{"compound": "orthorhombic niobium vanadium boride Nb₃VB₇", "space_group": "Cmcm, #63", "method": "r2SCAN", "reflectance (λ = 450 nm) [%]": 52, "reflectance (λ = 550 nm) [%]": 58, "reflectance (λ = 633 nm) [%]": 59, "reflectance (λ = 650 nm) [%]": 60}
{"compound": "triclinic CuC₁₀N₂H₈Br₄", "space_group": "P-1, #2", "method": "r2SCAN+rVV10", "theoretical energy gap [eV]": 1.23}
{"compound": "triclinic NiH₁₀P₄O₁₆", "space_group": "P-1, #2", "method": "r2SCAN+U+rVV10", "mean net atomic charge of Ni from Bader analysis [e]": 1.46, "mean net atomic charge of H from Bader analysis [e]": 0.67, "mean net atomic charge of P from Bader analysis [e]": 3.89, "mean net atomic charge of O from Bader analysis [e]": -1.48}
{"compound": "monoclinic palladium indium silicide Pd₂InSi", "space_group": "P2₁/c, #14", "method": "r2SCAN", "theoretical energy gap [eV]": 0.00}
{"compound": "monoclinic lithium manganese tantalum sulfide Li₃Mn₂TaS₆", "space_group": "C2/m, #12", "method": "r2SCAN", "unsigned on-site spin magnetic moment (Mn, w/ SOC) [Bohr magnetons]": 4.28}
{"compound": "rock-salt indium monoarsenide", "method": "r2SCAN", "optical dielectric constant (real part, 633 nm)": 24, "imaginary dielectric function ε_2(633 nm)": 21}
{"compound": "monoclinic ZrCu₂RbCsSe₄", "space_group": "P2, #3", "method": "r2SCAN+rVV10", "V/N [Å³/atom]": 27.2}
{"compound": "YSc2As", "space_group": "Cmcm", "method": "r2SCAN", "product of resistivity and electron mean free path along the least favourable axis [×10⁻¹⁶ Ω m²]": 79.4}
{"compound": "cubic scandium iridium boride ScIr₃B", "space_group": "Pm-3m, #221", "method": "r2SCAN", "shear elastic modulus [GPa]": 131, "modulus of elasticity [GPa]": 337, "Poisson coefficient": 0.28, "crystal density [g/cm^3]": 15, "bulk modulus of elasticity [GPa]": 257, "universal elastic anisotropy index": 0.45}
{"compound": "Gd3Lu13O24", "space_group": "C2", "method": "r2SCAN", "electron DOS effective mass [m0]": 0.48, "effective density of states in the conduction band at 300 K [cm^-3]": 8.4e+18, "energy offset of the next same-spin conduction band [eV]": 0.62, "energy separation to the opposite-spin conduction band minimum [eV]": 0.00, "valence-band hole effective mass [m0]": 4.3, "effective hole mass for density of states calculations [m0]": 3.8}
{"compound": "orthorhombic magnesium scandium indium selenide MgScInSe₃", "space_group": "Cmcm, #63", "method": "r2SCAN+rVV10", "mean net atomic charge of Mg from Bader analysis [e]": 1.64, "mean net atomic charge of Sc from Bader analysis [e]": 1.80, "mean net atomic charge of In from Bader analysis [e]": 0.65, "mean net atomic charge of Se from Bader analysis [e]": -1.36}
{"compound": "tetragonal MnMg₄Te₄Se", "space_group": "I-4, #82", "method": "r2SCAN+rVV10", "Se 4p orbital occupancy per atom": 5.4, "DOS-weighted average of E − E_VBM over occupied Se 4p states [eV]": -2.28}